wurtzite AlN with In on 4.17% of the cation sites and Lu on 4.17% of the cation sites, stress-free, one quasi-random Al44In2Lu2N48 cell / r2SCAN+rVV10 / longitudinal sound speed along c at open circuit: 9.85 km/s
wurtzite GaN with In on 4.17% of the cation sites, stress-free, one quasi-random Ga46In2N48 cell / r2SCAN+rVV10 (remark: not checked against measurements) / longitudinal sound speed along c at open circuit: 8.03 km/s
wurtzite AlN with Be on 4.17% of the cation sites and Zr on 4.17% of the cation sites, stress-free, one quasi-random Al44Be2Zr2N48 cell / DFT-HSE06 / longitudinal sound speed along c at open circuit: 10.57 km/s
Ca/Zr co-substituted wurtzite AlN with cation-site fractions of 8.33% Ca and 8.33% Zr, (0001) epitaxial film, +1% biaxial strain, alloy modeled by one Al₄₀Ca₄Zr₄N₄₈ SQS / DFT (LDA) (remark: not checked against measurements) / longitudinal sound speed along c at open circuit: 9.12 km/s
wurtzite GaN with Zn on 12.5% of the cation sites and compensating vacancies on 4.17% of the N sites, stress-free, one quasi-random Ga42Zn6N46 cell / DFT-HSE06 (remark: not checked against measurements) / longitudinal sound speed along c at open circuit: 7.72 km/s
Ca/Si co-substituted wurtzite AlN with cation-site fractions of 8.33% Ca and 8.33% Si, (0001) epitaxial film, 0% biaxial strain, alloy modeled by one Al₄₀Ca₄Si₄N₄₈ SQS / DFT-r2SCAN (remark: not checked against measurements) / longitudinal sound speed along c at open circuit: 10.48 km/s
Ga-substituted wurtzite Al₀.₆₇Sc₀.₃₃N (16.7% cation-site substitution), (0001) epitaxial film, +3% biaxial strain, alloy modeled by one Al₂₄Sc₁₆Ga₈N₄₈ SQS / DFT-r2SCAN (remark: not checked against measurements) / longitudinal sound speed along c at open circuit: 7.93 km/s
Zn/Hf co-substituted wurtzite AlN with cation-site fractions of 8.33% Zn and 8.33% Hf, (0001) epitaxial film, +3% biaxial strain, alloy modeled by one Al₄₀Zn₄Hf₄N₄₈ SQS / DFT-PBEsol (remark: not checked against measurements) / longitudinal sound speed along c at open circuit: 8.08 km/s